According to r2SCAN meta-GGA, the (1 1 0) facet of LuZn2 (space group Imma) (3.7 Å film) has a surface energy γ of 1.6 J/m2. At the HISS level, the (0 1 0) facet of AlBN2 (space group Pc) (11.3 Å film) (remark: doubtful: it includes the strain energy of another functional's geometry) shows a surface energy γ of 2.5 J/m2. According to GGA-PBEsol, the (0 0 1) facet of NaErCl4 (space group P2/c) (6.8 Å film) has a surface energy γ of 0.3 J/m2. At the GGA-PBEsol level, the (1 0 0) facet of Hf2IrSi2 (space group P4/mbm) (6.2 Å film) shows a surface energy γ of 2.3 J/m2. According to r2SCAN meta-GGA, the (0 1 0) facet of AgZnGaSe3 (space group Cm) (4.0 Å film) has a surface energy γ of 0.3 J/m2. According to SOGGA, the (1 1 0) facet of TiNbVIr (space group F-43m) (8.7 Å film) (remark: doubtful: it includes the strain energy of another functional's geometry) has a surface energy γ of 2.9 J/m2. At the DFT-LDA level, the (1 0 0) facet of AgIn8 (space group I4/mmm) (19.6 Å film) (remark: doubtful: it includes the strain energy of another functional's geometry) shows a surface energy γ of 0.5 J/m2. At the GGA-PBEsol level, the (11-20) surface of V3CoNi2Si3 (space group P3m1) (7.4 Å film) shows a surface energy γ of 1.9 J/m2.